Relaxed structures from a DFT study of these cases:
- B on Si's site with added H near the interface of pseudomorphic Si0.75Ge0.25 on Si(001)
- B on Si's site near the interface of pseudomorphic Si0.75Ge0.25 on Si(001)

They can include metastable forms and reference structures, such as a clean host or a free molecule. Learned potentials proposed many of the starting structures, and made any amorphous part.

A periodic cell (BGe30HSi209, charge -1, net moment 1 μB), relaxed in r2SCAN:
241
Lattice="12.174 0 0 0 12.174 0 0 0 32.9198" pbc="T T T"
Si 7.917 0.599 0.699
Si 11.564 1.855 0.703
Si 3.039 3.034 0.721
Si 6.682 4.288 0.699
Ge 10.344 5.476 0.726
Si 1.831 6.688 0.72
Si 5.471 7.927 0.715
Ge 9.122 9.137 0.724
Ge 0.629 10.311 0.703
Si 4.269 11.568 0.726
Ge 0.013 0.028 2.102
Si 3.66 1.219 2.095
Ge 7.313 2.445 2.094
Si 10.969 3.634 2.121
Si 2.41 4.854 2.073
Si 6.108 6.111 2.067
Si 9.753 7.311 2.132
Si 1.234 8.484 2.124
Si 4.86 9.741 2.099
Si 8.477 10.98 2.104
Si 1.862 0.616 3.485
Si 5.473 1.8 3.476
Si 9.163 3.029 3.495
Si 0.606 4.28 3.474
Ge 4.252 5.5 3.453
Si 7.913 6.712 3.452
Si 11.583 7.897 3.492
Si 3.046 9.142 3.485
Si 6.673 10.354 3.477
Ge 10.312 11.568 3.518
Si 7.299 8.518 4.809
Si 2.471 10.984 4.846
Si 6.09 0.005 4.857
Si 9.718 1.242 4.916
Ge 1.209 2.442 4.889
Ge 4.878 3.631 4.891
Ge 8.534 4.88 4.871
Si 0.009 6.081 4.875
Si 3.621 7.323 4.86
Si 10.982 9.71 4.854
Si 1.83 6.686 6.242
Ge 5.488 7.884 6.23
Ge 9.139 9.082 6.224
Si 4.266 11.628 6.228
Si 7.885 0.634 6.25
Si 11.53 1.837 6.292
Si 3.039 3.053 6.297
Si 6.71 4.26 6.287
Si 10.384 5.469 6.27
Ge 0.633 10.365 6.25
Si 7.302 2.44 7.641
Si 2.445 4.88 7.635
Si 9.722 7.25 7.64
Si 1.232 8.496 7.618
Ge 4.881 9.791 7.616
Ge 8.527 10.964 7.647
Si 0.004 0.036 7.654
Si 3.671 1.245 7.653
Si 10.942 3.658 7.669
Si 6.093 6.058 7.661
Si 1.841 0.628 9.004
Si 5.487 1.889 9.029
Si 9.097 3.055 9.036
Si 0.626 4.26 8.999
Si 4.268 5.447 9.018
Si 7.918 6.66 9.019
Ge 11.561 7.918 9.016
Ge 3.038 9.122 9.046
Si 6.694 10.335 9.04
Si 10.377 11.589 9.029
Ge 6.118 0.032 10.387
Si 9.726 1.224 10.377
Si 1.266 2.454 10.37
Si 8.45 4.858 10.428
Si 0.066 6.073 10.377
Ge 7.277 8.486 10.446
Si 10.962 9.781 10.41
Si 2.393 10.982 10.386
Si 4.917 3.694 10.451
Ge 3.733 7.261 10.476
Ge 11.596 1.795 11.746
Ge 10.376 5.471 11.707
Si 7.934 0.681 11.796
Si 3.063 3.055 11.764
Si 1.837 6.66 11.791
Si 9.133 9.221 11.761
Si 0.615 10.337 11.771
Ge 4.24 11.543 11.777
Si 6.627 4.48 11.931
Si 5.575 7.663 11.972
H 8.282 6.779 12.168
Si 9.523 7.288 13.044
Si 3.628 1.227 13.145
Si 7.301 2.534 13.113
Si 1.213 8.5 13.116
Ge 10.985 3.654 13.19
Si 2.511 4.874 13.164
B 6.064 6.06 13.187
Ge 4.885 9.637 13.167
Si 8.508 11.009 13.153
Si 0.01 12.129 13.161
Si 4.447 5.537 14.376
Si 7.649 6.621 14.408
Si 1.832 0.573 14.509
Ge 5.487 1.842 14.524
Si 9.09 3.084 14.53
Si 0.686 4.264 14.517
Ge 11.493 7.916 14.48
Si 3.003 9.09 14.546
Si 6.711 10.349 14.544
Si 10.343 11.561 14.512
Si 3.68 7.254 15.844
Ge 9.714 1.229 15.899
Ge 1.234 2.417 15.91
Si 4.874 3.73 15.862
Si 8.469 4.918 15.855
Ge 0.005 6.068 15.909
Si 7.286 8.477 15.85
Si 10.922 9.756 15.898
Si 2.422 10.933 15.886
Si 6.078 12.151 15.908
Si 5.463 7.921 17.239
Si 9.1 9.104 17.236
Si 0.592 10.348 17.25
Si 7.874 0.592 17.288
Si 11.554 1.83 17.298
Si 3.091 3.074 17.261
Si 6.689 4.267 17.254
Si 10.294 5.471 17.251
Si 1.875 6.695 17.259
Si 4.244 11.556 17.255
Si 3.66 1.226 18.612
Si 7.288 2.439 18.627
Si 10.928 3.661 18.628
Si 2.436 4.871 18.635
Si 6.08 6.096 18.612
Si 9.731 7.302 18.619
Si 1.225 8.521 18.608
Si 4.856 9.734 18.621
Si 8.502 10.93 18.618
Si 12.164 12.166 18.631
Si 1.826 0.616 19.977
Si 5.472 1.824 19.995
Si 9.114 3.038 19.993
Si 0.595 4.268 19.981
Si 4.263 5.484 19.991
Si 7.903 6.698 19.984
Si 11.567 7.908 19.971
Si 3.035 9.136 19.989
Si 6.681 10.339 19.989
Si 10.332 11.55 19.981
Si 9.728 1.207 21.347
Si 1.207 2.438 21.342
Si 8.511 4.871 21.35
Si 12.169 6.09 21.348
Si 10.954 9.731 21.344
Si 2.431 10.965 21.347
Si 4.864 3.654 21.353
Si 3.646 7.308 21.352
Si 7.296 8.518 21.354
Si 6.083 12.17 21.352
Si 7.908 0.603 22.716
Si 11.557 1.823 22.707
Si 3.033 3.047 22.709
Si 6.69 4.26 22.717
Si 10.341 5.478 22.709
Si 1.82 6.698 22.713
Si 5.471 7.913 22.717
Si 9.127 9.127 22.712
Si 0.603 10.351 22.708
Si 4.256 11.566 22.714
Si 12.168 0.001 24.075
Si 3.645 1.221 24.074
Si 7.301 2.432 24.077
Si 10.951 3.651 24.072
Si 2.428 4.871 24.076
Si 6.081 6.086 24.079
Si 9.735 7.302 24.077
Si 1.213 8.526 24.075
Si 4.865 9.74 24.078
Si 8.52 10.953 24.078
Si 1.821 0.611 25.438
Si 5.473 1.826 25.438
Si 9.127 3.041 25.439
Si 0.602 4.261 25.438
Si 4.255 5.477 25.44
Si 7.91 6.694 25.441
Si 11.561 7.914 25.439
Si 3.039 9.133 25.439
Si 6.692 10.346 25.441
Si 10.345 11.566 25.442
Si 6.082 0 26.802
Si 9.737 1.219 26.808
Si 1.214 2.438 26.804
Si 4.866 3.651 26.802
Si 8.517 4.866 26.804
Si 12.169 6.088 26.804
Si 3.648 7.306 26.8
Si 7.303 8.521 26.803
Si 10.954 9.74 26.805
Si 2.432 10.96 26.802
Si 7.907 0.609 28.167
Si 11.565 1.83 28.171
Si 3.043 3.045 28.167
Si 6.69 4.258 28.168
Si 10.343 5.475 28.167
Si 1.824 6.698 28.165
Si 5.476 7.91 28.162
Si 9.128 9.133 28.168
Si 0.609 10.35 28.166
Si 4.257 11.567 28.168
Si 0.004 0.002 29.529
Si 3.651 1.221 29.534
Si 7.298 2.432 29.534
Si 10.956 3.655 29.539
Si 2.435 4.873 29.529
Si 6.078 6.085 29.529
Si 9.733 7.302 29.527
Si 1.22 8.525 29.53
Si 4.871 9.736 29.523
Si 8.52 10.961 29.533
Si 1.827 0.61 30.898
Si 5.474 1.828 30.906
Si 9.124 3.041 30.896
Si 0.615 4.266 30.896
Si 4.255 5.481 30.902
Si 7.902 6.697 30.888
Si 11.563 7.909 30.883
Si 3.053 9.127 30.893
Si 6.69 10.351 30.892
Si 10.351 11.574 30.89
Si 8.496 4.868 32.245
Si 7.277 8.517 32.249
Si 10.954 9.737 32.229
Si 2.473 10.962 32.248
Si 9.743 1.219 32.266
Si 1.22 2.439 32.262
Si 4.858 3.655 32.27
Si 0.019 6.099 32.255
Si 3.65 7.306 32.273
Si 6.087 12.172 32.267

A periodic cell (BGe30HSi209), relaxed in r2SCAN:
241
Lattice="12.174 0 0 0 12.174 0 0 0 32.9198" pbc="T T T"
Si 7.91 0.598 0.695
Si 11.558 1.852 0.7
Si 3.033 3.031 0.718
Si 6.675 4.285 0.696
Ge 10.337 5.472 0.722
Si 1.824 6.684 0.716
Si 5.464 7.925 0.712
Ge 9.115 9.134 0.72
Ge 0.623 10.308 0.697
Si 4.262 11.565 0.722
Ge 0.005 0.023 2.096
Si 3.65 1.214 2.091
Ge 7.302 2.441 2.091
Si 10.959 3.629 2.115
Si 2.399 4.849 2.069
Si 6.098 6.107 2.062
Si 9.742 7.307 2.125
Si 1.223 8.479 2.115
Si 4.85 9.738 2.094
Si 8.467 10.977 2.096
Ge 4.241 5.495 3.446
Si 7.902 6.708 3.445
Si 1.852 0.609 3.479
Si 5.461 1.795 3.471
Si 9.152 3.023 3.489
Si 0.594 4.272 3.467
Si 11.571 7.893 3.482
Si 3.032 9.136 3.474
Si 6.663 10.352 3.47
Ge 10.3 11.566 3.507
Si 3.603 7.318 4.849
Si 7.285 8.514 4.799
Si 10.965 9.706 4.839
Si 2.458 10.973 4.837
Si 6.079 0.001 4.852
Si 9.706 1.236 4.909
Ge 1.192 2.433 4.881
Ge 4.858 3.624 4.884
Ge 8.52 4.875 4.861
Si 12.166 6.075 4.862
Si 7.875 0.629 6.245
Si 1.81 6.681 6.228
Ge 5.47 7.881 6.215
Ge 9.124 9.079 6.21
Ge 0.612 10.362 6.234
Si 4.254 11.613 6.216
Si 11.515 1.827 6.288
Si 3.017 3.045 6.288
Si 6.695 4.25 6.272
Si 10.369 5.463 6.259
Si 12.161 0.023 7.649
Si 3.647 1.226 7.631
Si 7.29 2.437 7.633
Si 2.412 4.874 7.623
Si 6.067 6.049 7.636
Si 9.708 7.247 7.623
Si 1.205 8.493 7.596
Ge 4.875 9.781 7.613
Ge 8.517 10.957 7.639
Si 10.927 3.654 7.66
Si 1.824 0.621 8.994
Si 5.467 1.856 8.995
Si 9.089 3.05 9.031
Si 0.597 4.262 9.003
Si 4.24 5.436 8.989
Si 7.894 6.65 8.984
Ge 11.541 7.915 9.002
Ge 3.006 9.13 9.015
Si 6.693 10.325 9.04
Si 10.361 11.578 9.029
Ge 6.107 0.022 10.382
Si 9.714 1.218 10.372
Si 1.239 2.445 10.356
Si 4.856 3.651 10.393
Si 8.411 4.858 10.401
Si 0.005 6.074 10.38
Ge 3.66 7.252 10.423
Ge 7.263 8.455 10.427
Si 10.94 9.762 10.41
Si 2.375 10.977 10.378
Ge 11.578 1.796 11.742
Si 3.033 3.035 11.749
Ge 10.298 5.498 11.724
Si 7.927 0.67 11.791
Si 6.574 4.4 11.839
Si 1.794 6.658 11.782
Si 9.11 9.181 11.77
Si 0.599 10.337 11.768
Ge 4.229 11.536 11.769
Si 5.501 7.687 11.885
B 5.839 5.976 12.965
Si 3.62 1.219 13.139
Si 7.287 2.522 13.11
Si 2.462 4.858 13.135
Si 9.742 7.364 13.108
Si 1.252 8.52 13.116
Si 8.519 11 13.149
Ge 10.964 3.666 13.172
Ge 4.895 9.636 13.163
Si 0.009 12.136 13.158
H 6.873 6.277 13.759
Si 4.38 5.512 14.358
Si 1.831 0.573 14.509
Ge 5.478 1.833 14.519
Si 9.091 3.074 14.515
Si 0.662 4.26 14.513
Ge 11.579 7.954 14.52
Si 3.029 9.104 14.548
Si 6.721 10.365 14.529
Si 10.351 11.563 14.511
Si 8.111 6.778 14.67
Si 4.883 3.728 15.85
Si 3.698 7.261 15.835
Ge 9.719 1.23 15.9
Ge 1.239 2.421 15.907
Si 8.545 4.857 15.94
Ge 0.039 6.07 15.922
Si 7.311 8.575 15.934
Si 10.954 9.783 15.919
Si 2.437 10.943 15.891
Si 6.084 12.155 15.911
Si 7.882 0.598 17.291
Si 11.565 1.833 17.301
Si 3.1 3.08 17.259
Si 6.685 4.279 17.264
Si 10.36 5.471 17.307
Si 1.905 6.696 17.27
Si 5.474 7.911 17.253
Si 9.154 9.145 17.291
Si 0.618 10.362 17.269
Si 4.255 11.56 17.261
Si 0.007 0.004 18.644
Si 3.673 1.233 18.615
Si 7.299 2.446 18.629
Si 2.457 4.871 18.644
Si 6.095 6.101 18.634
Si 9.752 7.31 18.646
Si 1.245 8.524 18.616
Si 4.87 9.738 18.625
Si 10.963 3.649 18.664
Si 8.522 10.962 18.654
Si 1.843 0.626 19.986
Si 5.484 1.831 19.999
Si 9.125 3.043 20.003
Si 0.625 4.268 20.004
Si 4.276 5.485 20.005
Si 7.919 6.703 20.001
Si 11.591 7.915 19.989
Si 3.052 9.138 19.997
Si 6.693 10.343 19.999
Si 10.356 11.568 20.005
Si 6.092 0.002 21.358
Si 9.74 1.219 21.365
Si 1.227 2.439 21.361
Si 4.877 3.656 21.364
Si 8.524 4.873 21.362
Si 0.011 6.093 21.362
Si 3.658 7.312 21.362
Si 7.307 8.524 21.366
Si 10.969 9.738 21.357
Si 2.445 10.97 21.352
Si 7.916 0.606 22.724
Si 11.57 1.831 22.72
Si 3.049 3.05 22.725
Si 6.701 4.263 22.727
Si 10.354 5.482 22.719
Si 1.834 6.702 22.725
Si 5.482 7.916 22.727
Si 9.14 9.131 22.72
Si 0.618 10.356 22.717
Si 4.266 11.571 22.722
Si 0.003 0.004 24.083
Si 3.655 1.222 24.085
Si 7.308 2.434 24.085
Si 10.96 3.656 24.084
Si 2.438 4.874 24.086
Si 6.089 6.088 24.087
Si 9.743 7.305 24.084
Si 1.222 8.53 24.083
Si 4.873 9.744 24.084
Si 8.528 10.956 24.086
Si 1.827 0.614 25.445
Si 5.481 1.827 25.447
Si 9.134 3.043 25.446
Si 0.611 4.266 25.447
Si 4.263 5.48 25.448
Si 7.917 6.696 25.447
Si 11.568 7.917 25.445
Si 3.046 9.136 25.446
Si 6.699 10.348 25.446
Si 10.352 11.569 25.448
Si 6.087 0 26.808
Si 9.741 1.22 26.812
Si 1.218 2.439 26.81
Si 4.87 3.652 26.808
Si 8.52 4.867 26.809
Si -0.001 6.091 26.809
Si 3.652 7.308 26.805
Si 7.307 8.521 26.808
Si 10.958 9.741 26.809
Si 2.435 10.962 26.807
Si 7.91 0.609 28.17
Si 11.567 1.831 28.174
Si 3.045 3.046 28.171
Si 6.693 4.258 28.172
Si 10.345 5.476 28.17
Si 1.827 6.7 28.169
Si 5.479 7.911 28.165
Si 9.13 9.133 28.171
Si 0.611 10.35 28.169
Si 4.259 11.568 28.171
Si 0.003 0.002 29.531
Si 3.65 1.221 29.536
Si 7.297 2.432 29.536
Si 10.954 3.654 29.54
Si 2.434 4.874 29.531
Si 6.077 6.084 29.53
Si 9.731 7.301 29.528
Si 1.218 8.525 29.532
Si 4.87 9.736 29.525
Si 8.518 10.96 29.534
Si 1.825 0.609 30.898
Si 5.472 1.827 30.905
Si 9.122 3.039 30.896
Si 0.613 4.265 30.896
Si 4.253 5.48 30.902
Si 7.9 6.696 30.887
Si 11.56 7.908 30.882
Si 3.05 9.126 30.893
Si 6.688 10.35 30.892
Si 10.349 11.573 30.89
Si 8.49 4.865 32.243
Si 7.271 8.515 32.247
Si 10.948 9.735 32.227
Si 2.467 10.96 32.246
Si 9.738 1.217 32.265
Si 1.215 2.437 32.26
Si 4.852 3.652 32.269
Si 0.013 6.096 32.252
Si 3.645 7.304 32.271
Si 6.081 12.17 32.265

A periodic cell (BGe30HSi209), relaxed in r2SCAN:
241
Lattice="12.174 0 0 0 12.174 0 0 0 32.9198" pbc="T T T"
Si 7.915 0.597 0.689
Si 11.562 1.853 0.695
Si 3.037 3.033 0.711
Si 6.679 4.286 0.689
Ge 10.342 5.473 0.717
Si 1.828 6.688 0.71
Si 5.469 7.927 0.706
Ge 9.12 9.135 0.715
Ge 0.626 10.31 0.693
Si 4.266 11.567 0.716
Ge 0.013 0.026 2.092
Si 3.658 1.217 2.085
Ge 7.311 2.443 2.083
Si 10.967 3.631 2.11
Si 2.408 4.853 2.062
Si 6.107 6.109 2.055
Si 9.751 7.31 2.121
Si 1.232 8.484 2.112
Si 4.859 9.741 2.089
Si 8.475 10.979 2.093
Ge 4.251 5.499 3.439
Si 7.912 6.71 3.439
Si 1.862 0.614 3.475
Si 5.472 1.797 3.463
Si 9.16 3.026 3.483
Si 0.604 4.279 3.461
Si 11.581 7.896 3.48
Si 3.044 9.142 3.471
Si 6.672 10.355 3.467
Ge 10.31 11.567 3.505
Si 6.091 0.005 4.848
Si 3.619 7.323 4.842
Si 7.298 8.517 4.795
Si 10.982 9.71 4.839
Si 2.475 10.982 4.836
Si 9.716 1.239 4.905
Ge 1.208 2.443 4.875
Ge 4.876 3.628 4.875
Ge 8.533 4.878 4.856
Si 0.007 6.08 4.86
Si 7.885 0.634 6.244
Si 1.831 6.684 6.224
Ge 5.484 7.884 6.211
Ge 9.137 9.083 6.207
Ge 0.634 10.366 6.233
Si 4.269 11.625 6.221
Si 11.528 1.84 6.276
Si 3.04 3.05 6.28
Si 6.709 4.255 6.268
Si 10.383 5.467 6.254
Si 0.011 0.04 7.633
Si 3.671 1.244 7.639
Si 7.303 2.444 7.632
Si 2.447 4.879 7.615
Si 6.083 6.054 7.634
Si 9.724 7.251 7.619
Si 1.237 8.498 7.596
Ge 4.889 9.785 7.609
Ge 8.528 10.96 7.636
Si 10.941 3.66 7.657
Si 1.841 0.632 8.99
Si 5.488 1.883 9.014
Si 9.099 3.057 9.032
Si 0.631 4.257 8.978
Si 4.267 5.442 9
Si 7.91 6.655 8.982
Ge 11.565 7.92 8.988
Ge 3.038 9.123 9.03
Si 6.702 10.327 9.038
Si 10.382 11.603 9.004
Si 0.066 6.074 10.346
Ge 6.117 0.027 10.376
Si 9.725 1.224 10.37
Si 1.26 2.454 10.357
Si 4.905 3.685 10.432
Si 8.415 4.865 10.406
Ge 7.264 8.452 10.43
Si 10.978 9.792 10.371
Si 2.393 10.985 10.367
Ge 3.724 7.256 10.452
Ge 11.589 1.807 11.738
Ge 10.356 5.469 11.663
Si 9.128 9.24 11.704
Si 7.933 0.668 11.785
Si 3.057 3.049 11.751
Si 1.831 6.662 11.777
Si 0.618 10.35 11.758
Ge 4.237 11.546 11.763
Si 6.612 4.454 11.915
Si 5.556 7.667 11.957
Si 9.976 7.445 12.906
Si 3.625 1.225 13.137
Si 7.295 2.518 13.105
Si 2.498 4.87 13.143
B 6.035 6.044 13.146
Si 1.28 8.53 13.1
Ge 10.971 3.671 13.181
Ge 4.9 9.647 13.153
Si 8.518 11.001 13.152
Si 0.014 12.142 13.151
H 8.757 6.989 13.791
Si 4.421 5.526 14.377
Si 1.833 0.574 14.504
Ge 5.481 1.834 14.518
Si 9.081 3.075 14.517
Si 0.681 4.264 14.507
Ge 11.618 7.966 14.522
Si 3.042 9.108 14.545
Si 6.713 10.352 14.53
Si 10.352 11.567 14.502
Si 7.406 6.531 14.554
Si 3.672 7.255 15.844
Ge 9.71 1.227 15.895
Ge 1.225 2.416 15.903
Si 4.862 3.718 15.86
Si 8.445 4.868 15.888
Ge 0.01 6.055 15.915
Si 7.248 8.497 15.876
Si 10.928 9.779 15.908
Si 2.423 10.939 15.885
Si 6.076 12.149 15.905
Si 10.284 5.48 17.25
Si 9.103 9.092 17.233
Si 7.87 0.588 17.284
Si 11.548 1.83 17.293
Si 3.078 3.072 17.259
Si 6.658 4.244 17.28
Si 1.871 6.692 17.267
Si 5.436 7.917 17.264
Si 0.596 10.356 17.259
Si 4.242 11.556 17.256
Si 3.655 1.225 18.611
Si 7.281 2.422 18.64
Si 10.921 3.662 18.622
Si 2.433 4.868 18.637
Si 6.071 6.091 18.626
Si 9.725 7.301 18.627
Si 1.222 8.522 18.611
Si 4.845 9.741 18.633
Si 8.499 10.925 18.612
Si 12.162 12.172 18.635
Si 1.823 0.618 19.978
Si 5.462 1.817 20.001
Si 9.11 3.037 19.993
Si 0.588 4.268 19.978
Si 4.254 5.48 20
Si 7.897 6.695 19.989
Si 11.565 7.908 19.974
Si 3.027 9.135 19.996
Si 6.679 10.336 19.99
Si 10.329 11.547 19.978
Si 9.724 1.204 21.344
Si 1.2 2.438 21.341
Si 12.164 6.088 21.349
Si 10.949 9.73 21.344
Si 4.858 3.65 21.358
Si 8.507 4.867 21.352
Si 3.639 7.307 21.357
Si 7.291 8.517 21.356
Si 2.425 10.966 21.35
Si 6.078 12.165 21.355
Si 7.903 0.602 22.715
Si 11.552 1.82 22.705
Si 3.026 3.045 22.71
Si 6.685 4.257 22.718
Si 10.337 5.476 22.709
Si 1.814 6.696 22.715
Si 5.466 7.911 22.718
Si 9.123 9.125 22.711
Si 0.597 10.35 22.709
Si 4.25 11.563 22.716
Si 12.162 -0.001 24.074
Si 3.64 1.219 24.073
Si 7.296 2.43 24.076
Si 10.946 3.648 24.07
Si 2.423 4.869 24.076
Si 6.077 6.084 24.079
Si 9.73 7.3 24.076
Si 1.207 8.524 24.074
Si 4.86 9.738 24.079
Si 8.516 10.952 24.077
Si 1.816 0.609 25.436
Si 5.468 1.824 25.435
Si 9.123 3.04 25.437
Si 0.597 4.259 25.436
Si 4.25 5.476 25.438
Si 7.906 6.692 25.439
Si 11.556 7.913 25.438
Si 3.033 9.13 25.438
Si 6.688 10.345 25.438
Si 10.34 11.565 25.44
Si 9.733 1.217 26.804
Si 1.21 2.436 26.801
Si 4.862 3.65 26.799
Si 8.513 4.864 26.801
Si 12.165 6.086 26.8
Si 3.643 7.304 26.797
Si 7.299 8.519 26.8
Si 10.95 9.739 26.802
Si 2.427 10.958 26.799
Si 6.078 12.172 26.799
Si 7.903 0.608 28.162
Si 11.561 1.828 28.166
Si 3.039 3.043 28.163
Si 6.686 4.256 28.163
Si 10.339 5.473 28.162
Si 1.82 6.696 28.161
Si 5.472 7.909 28.157
Si 9.124 9.131 28.164
Si 0.604 10.348 28.161
Si 4.252 11.565 28.163
Si 0 0 29.524
Si 3.648 1.22 29.528
Si 7.295 2.431 29.528
Si 10.952 3.653 29.533
Si 2.432 4.872 29.523
Si 6.074 6.083 29.523
Si 9.729 7.3 29.521
Si 1.216 8.523 29.524
Si 4.867 9.735 29.517
Si 8.516 10.959 29.527
Si 1.824 0.609 30.891
Si 5.471 1.826 30.898
Si 9.121 3.039 30.89
Si 0.612 4.264 30.89
Si 4.252 5.48 30.895
Si 7.899 6.696 30.881
Si 11.559 7.907 30.876
Si 3.049 9.125 30.885
Si 6.687 10.349 30.885
Si 10.348 11.572 30.883
Si 8.494 4.866 32.237
Si 0.016 6.097 32.247
Si 7.274 8.516 32.241
Si 10.951 9.736 32.221
Si 2.47 10.96 32.24
Si 9.741 1.218 32.258
Si 1.218 2.437 32.254
Si 4.855 3.653 32.262
Si 3.648 7.305 32.264
Si 6.084 12.171 32.258
